Within r²SCAN, Ca3YTi4O12 (space group Pm, no. 6) is found to have a nearest neighbours (Ti–O) of 1.95 Å, a nearest neighbours (Y–O) of 2.27 Å and a nearest neighbours (Ca–O) of 2.33 Å.
Within r²SCAN, Ni21Sn2P6 (space group Fm-3m, no. 225) is found to have a nearest neighbours (Ni–P) of 2.14 Å, a nearest neighbours (Ni–Ni) of 2.36 Å and a nearest neighbours (Ni–Sn) of 2.55 Å.
chalcopyrite-type ZnSiP2 was studied in r²SCAN, where its nearest neighbours (Si–P) equals 2.26 Å and its nearest neighbours (Zn–P) equals 2.36 Å.
Ce3S4 (space group I-43d, no. 220) was studied in r²SCAN, where its nearest neighbours (Ce–S) equals 2.92 Å.
AuAlS2 (space group Pccm, no. 49) was studied in r2SCAN+rVV10, where its nearest neighbours (Al–S) equals 2.28 Å and its nearest neighbours (Au–S) equals 2.32 Å.
CaCu3Sn4O12 (space group Im-3, no. 204) was studied in r²SCAN, where its nearest neighbours (Cu–O) equals 1.97 Å, its nearest neighbours (Sn–O) equals 2.06 Å and its nearest neighbours (Ca–O) equals 2.70 Å.
VSiO(PO4)2 (space group P4/ncc) was studied in r2SCAN+U, where its nearest neighbours (P–O) equals 1.49 Å, its nearest neighbours (V–O) equals 1.59 Å and its nearest neighbours (Si–O) equals 1.61 Å.
CuAlTeSe (space group I2_12_12_1, no. 24) was studied in r²SCAN, where its nearest neighbours (Al–Se) equals 2.44 Å, its nearest neighbours (Cu–Se) equals 2.46 Å and its nearest neighbours (Cu–Te) equals 2.56 Å.
Within r²SCAN, LaIr3B2 (space group P6/mmm) is found to have a nearest neighbours (Ir–B) of 2.23 Å and a nearest neighbours (La–La) of 3.10 Å.
Within r2SCAN+U, TiTa2O6 (space group C2/m, no. 12) is found to have a nearest neighbours (Ta–O) of 1.91 Å and a nearest neighbours (Ti–O) of 1.98 Å.
Within r2SCAN+U+rVV10, Tl2MnBr2Cl2 (space group C2/m) is found to have a nearest neighbours (Mn–Cl) of 2.46 Å, a nearest neighbours (Mn–Br) of 2.75 Å and a nearest neighbours (Tl–Cl) of 3.05 Å.
Within r2SCAN+U, haradaite (SrVSi2O7) is found to have a nearest neighbours (Si–O) of 1.59 Å, a nearest neighbours (V–O) of 1.61 Å and a nearest neighbours (Sr–O) of 2.66 Å.
Within r²SCAN, CuWO3F2 (space group P2_1/m, no. 11) is found to have a nearest neighbours (W–O) of 1.75 Å, a nearest neighbours (Cu–O) of 1.87 Å and a nearest neighbours (Cu–F) of 1.95 Å.
Within r²SCAN, BaSr5O6 (space group C2/m, no. 12) is found to have a nearest neighbours (Sr–O) of 2.53 Å and a nearest neighbours (Ba–O) of 2.69 Å.
Within r²SCAN, AgNb3O8 (space group Ibam, no. 72) is found to have a nearest neighbours (Nb–O) of 1.85 Å and a nearest neighbours (Ag–O) of 2.48 Å.
Within r2SCAN+rVV10, TaTeS (space group P2_1/m, no. 11) is found to have a nearest neighbours (Ta–S) of 2.41 Å and a nearest neighbours (Ta–Te) of 2.86 Å.